Calculated properties

Calculations on SrOsH8 (Ccce) with PBE yield a formation energy from the elements of -0.28 eV per atom.